Computed values

Crystal & System & Functional & Remark & Result \\
\hline
*Al(CH3)2Cl → *Al(CH3)2 + *Cl on the Al/Ru-terminated RuAl(110) facet & - & harmonic transition-state theory on r2SCAN+rVV10//rev-vdW-DF2 & the same calculation in rev-vdW-DF2 missed its lab check on barriers; it probably has a faster way to split; no saddle, as the path falls straight to the products; the slab's lower magnetic state isn't used & log10(k_1/s⁻¹), forward step, T = 200 °C 13.0; log10(k_1/s⁻¹), forward step, T = 300 °C 13.1; log10(k_1/s⁻¹), forward step, T = 400 °C 13.1; lg(k_rev/s⁻¹) at 300 °C, site-normalised, unit coverages 11.8; log10 of the reaction probability per gas-surface collision at 300 °C 0.0 \\
the reaction CCCH2O* + O* → CCCHO* + OH* on Ir(100) & - & harmonic transition-state theory on rev-vdW-DF2 & this method missed its lab check on barriers & log10(k_f/s⁻¹) at 200 °C, per site at unit coverages 1.2; log10(k_f/s⁻¹) at 300 °C, per site at unit coverages 3.3; log10(k_f/s⁻¹) at 400 °C, per site at unit coverages 4.7; lg(k_rev/s⁻¹) at 300 °C, site-normalised, unit coverages -0.1 \\
reaction Rh(CH2CHCH2)(CO)2* + O* → Rh(CH2CHCH2)(CO)* + CO2* on Rh(111) precovered with 7.9 O per nm² & periodic surface cell of 1.01 square nanometres & harmonic transition-state theory on r2SCAN+rVV10//rev-vdW-DF2 & the same calculation in rev-vdW-DF2 missed its lab check on clean surfaces' barriers; the layer rearranges into a higher form than its reference, and a lower one may exist; the search may have missed a lower arrangement of the layer; the slab's lower magnetic state isn't used; may be too fast, as any rise to the separated fragments isn't counted & log10(k_f/s⁻¹) at 200 °C, per site at unit coverages -2.5; log10(k_f/s⁻¹) at 300 °C, per site at unit coverages 0.2; log10(k_f/s⁻¹) at 400 °C, per site at unit coverages 2.1 \\
reaction ScI* → Sc* + I* on Sc/Si-terminated ScSi(010) (axes c < a < b) & - & harmonic transition-state theory on r2SCAN+rVV10//rev-vdW-DF2 & the same calculation in rev-vdW-DF2 missed its lab check on barriers & log10(k_1/s⁻¹), forward step, T = 200 °C 4.5; log10(k_1/s⁻¹), forward step, T = 300 °C 5.8; log10(k_1/s⁻¹), forward step, T = 400 °C 6.8; lg(k_rev/s⁻¹) at 300 °C, site-normalised, unit coverages 10.3 \\
conversion of adsorbed Mo(acac)3 into adsorbed Mo(CH3C(O)CC(CH3)O)(acac)2 plus adsorbed H on Mo(110) covered beforehand with 14.3 Zn per nm² & 1.75 nm² cell, acac: acetylacetonate & harmonic transition-state theory on rev-vdW-DF2 & this method missed its lab check on clean surfaces' barriers; may be too fast, as any rise to the separated fragments isn't counted & log10(k_1/s⁻¹), forward step, T = 200 °C -5.0; log10(k_1/s⁻¹), forward step, T = 300 °C -2.1; log10(k_1/s⁻¹), forward step, T = 400 °C -0.1; log10 of the reaction probability per gas-surface collision at 300 °C -16.5 \\
AlClI3* → AlI3* + Cl* on the Al-terminated NiAl(100) surface & - & harmonic transition-state theory on r2SCAN+rVV10//rev-vdW-DF2 & the same calculation in rev-vdW-DF2 missed its lab check on barriers; an adsorbate has partly split & log10(k_1/s⁻¹), forward step, T = 200 °C 10.0; log10(k_1/s⁻¹), forward step, T = 300 °C 10.5; log10(k_1/s⁻¹), forward step, T = 400 °C 10.8 \\
reaction H2* + I* → HI* + H* on Hf/N-terminated HfN(100) & - & harmonic transition-state theory on optB88-vdW//rev-vdW-DF2 & the same calculation in rev-vdW-DF2 missed its lab check on barriers; freeing the products takes more than this barrier; the path's real top is probably higher; only an estimate, as no saddle converged; a reactant or product has no intact minimum & log10(k_f/s⁻¹) at 200 °C, per site at unit coverages -8.4; log10(k_f/s⁻¹) at 300 °C, per site at unit coverages -4.9; log10(k_f/s⁻¹) at 400 °C, per site at unit coverages -2.4 \\
the reaction Al(CH3CH(CH2)CH3)2(EtCp)* → Al(CH3CH(CH2)CH3)(EtCp)* + CH3CH(CH2)CH3* on Al/Co-terminated CoAl(110) & - & harmonic transition-state theory on rev-vdW-DF2 & this method missed its lab check on barriers; the program warned about an electronic state; an adsorbate's ring lies on the surface, and has nearly left its metal & log10(k_1/s⁻¹), forward step, T = 200 °C 9.7; log10(k_1/s⁻¹), forward step, T = 300 °C 10.2; log10(k_1/s⁻¹), forward step, T = 400 °C 10.5; lg(k_rev/s⁻¹) at 300 °C, site-normalised, unit coverages 4.6 \\
reaction Ti(CH3CH(CH3)O)4* → Ti(CH3CH(CH3)O)3(CH3C(CH3)O)* + H* on Si-terminated C54-TiSi2(111) precovered with 2.8 CH3CH(CH3)O per nm² & periodic surface cell of 1.82 square nanometres & harmonic transition-state theory on optB88-vdW//rev-vdW-DF2 & the same calculation in rev-vdW-DF2 missed its lab check on clean surfaces' barriers; the surface itself rearranges; the search may have missed a lower arrangement of the layer; may be too fast, as any rise to the separated fragments isn't counted & log10(k_1/s⁻¹), forward step, T = 200 °C -3.8; log10(k_1/s⁻¹), forward step, T = 300 °C -1.0; log10(k_1/s⁻¹), forward step, T = 400 °C 0.9; log₁₀ of the reaction probability per gas-surface collision at 300 °C, without blocking by the layer -8.7 \\
reaction HCOOH* → HCO* + OH* on Ru(0001) precovered with 2.9 tmm per nm² & 1.02 nm² cell, tmm: trimethylenemethane & harmonic transition-state theory on RPBE//rev-vdW-DF2 & the reactant is unbound in this method, so this means little & log10(k_1/s⁻¹), forward step, T = 200 °C 11.0; log10(k_1/s⁻¹), forward step, T = 300 °C 11.4; log10(k_1/s⁻¹), forward step, T = 400 °C 11.6 \\
bond cleavage in SiI3OCH3* to yield CH3O* and SiI3* on the Si-terminated HfSi(210) slab (bulk cell with b < c < a) & - & harmonic transition-state theory on rev-vdW-DF2 & this method missed its lab check on barriers; an adsorbate has partly split; the path may rise further; it probably has a faster way to split; only an estimate, as no saddle converged & log10(k_1/s⁻¹), forward step, T = 200 °C 10.3; log10(k_1/s⁻¹), forward step, T = 300 °C 10.5; log10(k_1/s⁻¹), forward step, T = 400 °C 10.7; lg(k_rev/s⁻¹) at 300 °C, site-normalised, unit coverages 4.6 \\
*CH3CHCH2 → *CH3CCH2 + *H on the Si/Ti-terminated Ti5Si3(0001) facet & - & harmonic transition-state theory on rev-vdW-DF2 & this method missed its lab check on barriers; the program warned about an electronic state & log10(k_1/s⁻¹), forward step, T = 200 °C 7.2; log10(k_1/s⁻¹), forward step, T = 300 °C 8.2; log10(k_1/s⁻¹), forward step, T = 400 °C 8.9; lg(k_rev/s⁻¹) at 300 °C, site-normalised, unit coverages -3.2; log10 of the reaction probability per gas-surface collision at 300 °C 0.0 \\
AlClI3(ads) → AlClI2(ads) + I(ads) on Al/Cu-terminated η2-CuAl(001) in the b < c < a axis setting & - & harmonic transition-state theory on optB88-vdW//rev-vdW-DF2 & the same calculation in rev-vdW-DF2 missed its lab check on barriers & log10(k_1/s⁻¹), forward step, T = 200 °C 12.1; log10(k_1/s⁻¹), forward step, T = 300 °C 12.1; log10(k_1/s⁻¹), forward step, T = 400 °C 12.1; lg(k_rev/s⁻¹) at 300 °C, site-normalised, unit coverages 10.2 \\
the reaction CoCl2* → CoCl* + Cl* on Si-terminated CoSi2(111) precovered with 3.6 N(CH3)2 per nm² & 1.12 nm² cell & harmonic transition-state theory on r2SCAN+rVV10//rev-vdW-DF2 & the same calculation in rev-vdW-DF2 missed its lab check on clean surfaces' barriers; the layer rearranges into a higher form than its reference, and a lower one may exist & log10(k_1/s⁻¹), forward step, T = 200 °C 7.1; log10(k_1/s⁻¹), forward step, T = 300 °C 8.1; log10(k_1/s⁻¹), forward step, T = 400 °C 8.8; lg(k_rev/s⁻¹) at 300 °C, site-normalised, unit coverages 1.9; log₁₀ of the reaction probability per gas-surface collision at 300 °C, without blocking by the layer 0.0 \\
reaction MoBr4* + SiI3* → MoBr3* + SiBrI3* on Si-terminated hexagonal MoSi2(10-11) & - & harmonic transition-state theory on rev-vdW-DF2 & this method missed its lab check on barriers; the surface itself rearranges; an adsorbate has partly split; close to its periodic image, so may depend on the cell's size; the path's real top is probably higher; only an estimate, as no saddle converged; further bonds break past the saddle & log10(k_f/s⁻¹) at 200 °C, per site at unit coverages 0.9; log10(k_f/s⁻¹) at 300 °C, per site at unit coverages 2.9; log10(k_f/s⁻¹) at 400 °C, per site at unit coverages 4.4 \\
the reaction CH3NCH2* → CH3NCH* + H* on Si-terminated Mo5Si3(110) & - & harmonic transition-state theory on RPBE//rev-vdW-DF2 & the barrier may be too low, as DFT didn't follow the whole path & log10(k_1/s⁻¹), forward step, T = 200 °C 3.5; log10(k_1/s⁻¹), forward step, T = 300 °C 5.4; log10(k_1/s⁻¹), forward step, T = 400 °C 6.7; lg(k_rev/s⁻¹) at 300 °C, site-normalised, unit coverages 5.3; log10 of the reaction probability per gas-surface collision at 300 °C -3.4 \\
step AlCl2F* → AlCl2* + F* on F-precovered IrAl(110) (Al/Ir termination, 11.7 F nm⁻²) & periodic surface cell of 1.02 square nanometres & harmonic transition-state theory on RPBE//rev-vdW-DF2 & the surface itself rearranges; an adsorbed state may be short-lived; the layer has a lower arrangement that the search missed; the layer rearranges into a higher form than its reference, and a lower one may exist; may include a further rebuilding of the surface; only an estimate, as no saddle converged; may be too fast, as any rise to the separated fragments isn't counted & log10(k_1/s⁻¹), forward step, T = 200 °C -0.4; log10(k_1/s⁻¹), forward step, T = 300 °C 2.1; log10(k_1/s⁻¹), forward step, T = 400 °C 3.8 \\
the reaction RhCl(CO)2* → RhCl(CO)* + CO* on Al/Rh-terminated RhAl(110) precovered with 4.0 C2H5 per nm² & 1.01 nm² cell & harmonic transition-state theory on RPBE//rev-vdW-DF2 & may be too fast, as any rise to the separated fragments isn't counted & log10(k_1/s⁻¹), forward step, T = 200 °C 11.1; log10(k_1/s⁻¹), forward step, T = 300 °C 11.4; log10(k_1/s⁻¹), forward step, T = 400 °C 11.6; log₁₀ of the reaction probability per gas-surface collision at 300 °C, without blocking by the layer -0.2 \\
reaction TiCp2* + H* → Ti(Cp)* + CpH* on Si-terminated TiSi(210) (axes b < c < a) & - & harmonic transition-state theory on RPBE//rev-vdW-DF2 & the surface itself rearranges; the path may rise further; a lower minimum lies just before the saddle; only an estimate, as no saddle converged & log10(k_f/s⁻¹) at 200 °C, per site at unit coverages -2.1; log10(k_f/s⁻¹) at 300 °C, per site at unit coverages 0.5; log10(k_f/s⁻¹) at 400 °C, per site at unit coverages 2.3 \\
CH3NH2* → CH2NH2* + H* on Al/Cu-terminated θ-CuAl2(101) & - & harmonic transition-state theory on optB88-vdW//rev-vdW-DF2 & the same calculation in rev-vdW-DF2 missed its lab check on barriers & log10(k_1/s⁻¹), forward step, T = 200 °C -4.7; log10(k_1/s⁻¹), forward step, T = 300 °C -1.8; log10(k_1/s⁻¹), forward step, T = 400 °C 0.3; lg(k_rev/s⁻¹) at 300 °C, site-normalised, unit coverages 0.7; log10 of the reaction probability per gas-surface collision at 300 °C -9.5 \\
Si2H6* + Cl* → SiH3SiH2* + HCl* at the Si-terminated (10-12) facet of NbSi2 with 9.1 Cl per nm² already preadsorbed & periodic surface cell of 1.53 square nanometres & harmonic transition-state theory on RPBE//rev-vdW-DF2 & the surface itself rearranges; the layer rearranges into a lower form than its reference; an adsorbed state may be short-lived; it may split as it lands; the layer rearranges into a higher form than its reference, and a lower one may exist; the layer has a lower arrangement that the search missed; the barrier may be too high, as the path starts above the reactants' lowest state; the search may have missed a lower arrangement of the layer; may include a further rebuilding of the surface & log10(k_f/s⁻¹) at 200 °C, per site at unit coverages -18.4; log10(k_f/s⁻¹) at 300 °C, per site at unit coverages -13.1; log10(k_f/s⁻¹) at 400 °C, per site at unit coverages -9.4 \\
Langmuir–Hinshelwood step acac(a) + H2O2(a) → Hacac(a) + OOH(a) over Cu(111) & Hacac: acetylacetone (enol), acac: acetylacetonate & harmonic transition-state theory on rev-vdW-DF2 & this method missed its lab check on barriers; a lower minimum lies just before the saddle & log10(k_f/s⁻¹) at 200 °C, per site at unit coverages 13.0; log10(k_f/s⁻¹) at 300 °C, per site at unit coverages 12.8; log10(k_f/s⁻¹) at 400 °C, per site at unit coverages 12.4 \\
the reaction W(CH3)Cl5* → WCl5* + CH3* on W(110) & - & harmonic transition-state theory on rev-vdW-DF2 & this method missed its lab check on barriers; the path may rise further; the barrier may be far too high, as the path may not begin at the reactant's lowest pose; only an estimate, as no saddle converged & log10(k_1/s⁻¹), forward step, T = 200 °C 9.6; log10(k_1/s⁻¹), forward step, T = 300 °C 10.3; log10(k_1/s⁻¹), forward step, T = 400 °C 10.9; lg(k_rev/s⁻¹) at 300 °C, site-normalised, unit coverages -18.6 \\
reaction SiH3N(CH3)2* → N(CH3)2* + SiH3* on Ni/Si-terminated NiSi(111) precovered with 1.9 (EtCp) per nm² & periodic surface cell of 1.54 square nanometres & harmonic transition-state theory on RPBE//rev-vdW-DF2 & may be too fast, as any rise to the separated fragments isn't counted; the reactant is unbound in this method, so this means little & log10(k_1/s⁻¹), forward step, T = 200 °C 10.3; log10(k_1/s⁻¹), forward step, T = 300 °C 10.7; log10(k_1/s⁻¹), forward step, T = 400 °C 10.9 \\